DFT results

ωB97X-D3(BJ) run on gaseous MoMeCl5⁻, doublet, anion of: pentachloro(methyl)molybdenum finished: d(Mo–C) = 2.130 Å, shortest centre–ligand Mo–Cl bond distance = 2.284 Å, longest Mo–Cl distance from the central atom to a ligand = 2.454 Å, smallest C–Mo–Cl bond angle = 74 degrees, maximum C-Mo-Cl angle = 153 degrees, smallest Cl–Mo–Cl bond angle = 79 degrees
PBE0-D3(BJ)//ωB97X-D3(BJ) run on reaction MnO2F(g) + e⁻ → MnO2⁻(g) + F(g) (remark: not checked against measurements; a ground state's spin is unsure) finished: thermochemical threshold at 0 K = 1.77 eV